DFT results

Q: What does HSE06 ΔSCF on r2SCAN+rVV10 geometries give for a Si atom (in C2H6ClSi; bonded to 2 C and Cl, and to O of the surface) of reacted SiMe2Cl2 (split into C2H6ClSi (on O) and Cl (on Hf)) on amorphous HfO2 with 6.7 OH per nm² (coverage 0.84 per nm²) (remark: its lab check passed, but had no case like this; one small patch, and a learned potential made the glass; other products may be lower)?
A: The EB(Si 2p3/2) (adsorbate-free surface E_vac = 0, calibrated to one experimental line) is 106.25 eV.

Q: What does HSE give for the fluorine-vacancy pair (F_O–Va_O) in quartz (SiO₂) (#154) (net spin 0 μB at charge +3 and 1 μB at charge +2, in a metastable form at charge +2) (remark: one charge is never the lowest (negative U); the pair isn't bound at some charges; an unsure charge correction; one vibration describes it poorly; from an extrapolated curve; such barriers missed their lab check, and real ones can be far lower)?
A: The Eb (Marcus), electron capture, q = +3 is 0.20 eV and the Marcus hole-capture barrier, q = +2 is 0.00 eV.

Q: What does r²SCAN give for the recoil ejection of MoS from the surface of initially clean Mo(100) with 7.6 S atoms added per nm² (kick along the outward normal to the group MoS as a whole with ligands that it shared with its neighbours, which has 9 Mo-Mo, 3 Mo-S and 4 S-Mo bonds to the surface and whose Mo lies 1.25 Å below the highest atom, 0.79 nm² cell at 0 K) (remark: this method missed its lab check on differences between elements' cohesive energies)?
A: The energy to remove a neutral MoS fragment to infinity without any relaxation is 9.18 eV.